{"formula": "an O vacancy with added F near the interface of amorphous Al2O3 on SnO(001)", "case": "2.7 Å into the SnO from interface 1", "xc": "HSE06+D3(BJ)", "remark": "one site in one model; shallow levels aren't counted", "charge state stable throughout the band gap of SnO [e]": 1}